- Ga₂AgNaS₂Te₂ (C2), keeping the NaAgAl₂S₂Te₂ lattice: r²SCAN computed smallest direct gap 1.786 eV
- 2H-SiC (P6₃mc), [11̄00] axis strained uniaxially by +2.4%: HSE06 computed band gap 3.23 eV; vs experiment: unstrained SiC (2H, P63mc): band gap 3.3 eV (indirect)
- AlRh₂Li (Fm3̄m): r²SCAN density of states within about 0.2 eV of the Fermi level 0.581 states/eV per atom, mean Fermi velocity 6.320 10⁵ m/s
- AuAt (F4̄3m): PET-MAD-S 1.6 (machine-learned potential) (remark: without LO-TO splitting) highest zone-center phonon 56 cm⁻¹
- Ni₉PtMn₂ (P3̄m1): PBEsol magnetic moment 0.98 μB per atom
- NiTa2O6 (P42/mnm): r2SCAN+rVV10 (remark: doubtful: it includes the strain energy of another functional's geometry) formation energy -2.73 eV per atom
- NiIr₂ (P3̄m1), [112̄0] axis strained uniaxially by +1%: PBEsol volume 13.1 Å³ per atom
- Zn₅STe₄ (Imm2): HSE06 computed band gap 1.93 eV
- SnCu₂Ag (P4mm): r²SCAN density 9.030 g/cm³, mean distance to the nearest neighbour 2.627 Å, lattice constant a 3.132 Å, lattice constant c 6.631 Å, mean distance from the Cu site to its 12 nearest neighbours 2.767 Å
- Al₂CuMo₅ (P4̄m2): SevenNet-0 (machine-learned potential) elastic constant C44 51.59 GPa, Poisson's ratio (Hill average) 0.341, longitudinal speed of sound in a polycrystal 6.002 km/s, transverse speed of sound in a polycrystal 2.946 km/s, elastic Debye temperature 398.3 K
- SnAg₂CuTe₄ (I4̄2m): MACE-MPA-0 (machine-learned potential) formation energy -0.15 eV per atom
- HgGeS (P3m1), biaxially strained by -2.4% in the (0001) plane: rVV10 energy relative to the unstrained cell 4.937 meV/atom, mean in-plane stress, positive in tension -1.344 GPa